DFT results

When tetragonal Na3Fe5O8 [No. 81] (transition: Curie) is calculated with r²SCAN+U fit to orders, Monte Carlo, the Curie temperature from energy mapping is 531 K.
We ran r²SCAN+U fit to orders, Monte Carlo on V(PO4)F [C2/c] and found that its Curie temperature from energy mapping is 8 K.
When FeCrO3 [R-3] (transition: Curie) is calculated with r²SCAN+U fit to orders, Monte Carlo, the Curie temperature from energy mapping is 430 K.
We ran r²SCAN+U+rVV10 fit to orders, Monte Carlo on perovskite YTiO3 [Pnma] (transition: Curie) and found that its Curie temperature from energy mapping is 55 K. As measured, it has a Curie temperature of 30 K (GdFeO3 type, approximate).
When triclinic CoCrF6 [No. 2] (transition: Curie) is calculated with r²SCAN+U fit to orders, Monte Carlo, the Curie temperature from energy mapping is 194 K.
We ran r²SCAN+rVV10 fit to orders, Monte Carlo on trigonal LiCrVF6 [No. 163] (transition: Curie) and found that its Curie temperature from energy mapping is 124 K.
We ran r²SCAN+U+rVV10 fit to orders, Monte Carlo on cubic Rb2NiMnBr6 [No. 225] (transition: Curie) and found that its Curie temperature from energy mapping is 237 K.
We ran r²SCAN+U fit to orders, Monte Carlo on CoMn2O4 [I41/a] (transition: Curie) and found that its Curie temperature from energy mapping is 131 K. When CoMn2O4 (spinel) is measured, the Curie temperature is 85 K.
We ran r²SCAN+U fit to orders, Monte Carlo on tetragonal MnOF [No. 92] (transition: Curie) and found that its Curie temperature from energy mapping is 132 K.
When CdCr2Te4 [Fd-3m] is calculated with r²SCAN fit to orders, Monte Carlo, the Curie temperature from energy mapping is 186 K.
When rhombohedral LiVCl3 [No. 161] (transition: Curie) is calculated with r²SCAN+U fit to orders, Monte Carlo, the Curie temperature from energy mapping is 17 K.
We ran r²SCAN+U+rVV10 fit to orders, Monte Carlo on vanadium(IV) oxide(M1) and found that its Curie temperature from energy mapping is 81 K.
We ran r²SCAN+U fit to orders, Monte Carlo on Cr3WO8 [P2] (transition: Curie) and found that its Curie temperature from energy mapping is 198 K.
We ran r²SCAN+U fit to orders, Monte Carlo on CoMnF4 [Cmmm] (transition: Curie) and found that its Curie temperature from energy mapping is 66 K.
We ran r²SCAN+U fit to orders, Monte Carlo on triclinic LiNiFe2F8 [No. 2] (transition: Curie) and found that its Curie temperature from energy mapping is 84 K.
When orthorhombic Sr2CrO4Cl [No. 57] is calculated with r²SCAN+U fit to orders, Monte Carlo, the Curie temperature from energy mapping is 2 K.
We ran r²SCAN+U fit to orders, Monte Carlo on orthorhombic Mn2TeO6 [No. 18] (transition: Curie) and found that its Curie temperature from energy mapping is 243 K.
We ran r²SCAN+U fit to orders, Monte Carlo on double perovskite Lu2NiMnO6 (transition: Curie) and found that its Curie temperature from energy mapping is 86 K. In the lab, it shows a Curie temperature of 45 K.
When cubic KNiCrF6 [No. 216] (transition: Curie) is calculated with r²SCAN+U fit to orders, Monte Carlo, the Curie temperature from energy mapping is 100 K.
We ran r²SCAN+U+rVV10 fit to orders, Monte Carlo on tetragonal CsCrBrCl2 [No. 140] and found that its Curie temperature from energy mapping is 224 K.
When tetragonal Rb4Mn3F11 [No. 99] (transition: Curie) is calculated with r²SCAN+U fit to orders, Monte Carlo, the Curie temperature from energy mapping is 48 K.
We ran r²SCAN+U fit to orders, Monte Carlo on monoclinic NaMnFeO4 [No. 7] (transition: Curie) and found that its Curie temperature from energy mapping is 46 K.
We ran r²SCAN+U fit to orders, Monte Carlo on Fe2VO4 [Imma] (transition: Curie) and found that its Curie temperature from energy mapping is 377 K. Experiment gives Fe2VO4 (spinel, Fd-3m) a Curie temperature of 448 K.
When spinel magnesium thiochromite (transition: Curie) is calculated with r²SCAN+rVV10 fit to orders, Monte Carlo, the Curie temperature from energy mapping is 94 K.